Computed values

| compound | space group | case | functional | remark | result |
|---|---|---|---|---|---|
| ZB GaAs | - | titanium interstitial (Ti_i), M_tot = 2 μ_B at q = +2, M_tot = 3 μ_B at q = +1 | HSE | such energies were too low in their lab check | vertical emission energy if radiative (electron capture at charge +2) 0.65 eV; vertical photoionization energy (electron release from charge +1) 0.87 eV; vertical emission energy if radiative (hole capture at charge +1) 0.48 eV; vertical photoionization energy (hole release from charge +2) 0.70 eV |
| diamond cubic Si | Fd-3m | Se on Si's site next to Sn on Si's site, net spin 1 μB at charge +1 and 0 μB at charge 0 | HISS | such values missed their lab check | vertical emission energy if radiative (electron capture at charge +1) 0.17 eV; vertical photoionization energy (electron release from charge 0) 0.21 eV; vertical emission energy if radiative (hole capture at charge 0) 1.21 eV; vertical photoionization energy (hole release from charge +1) 1.25 eV |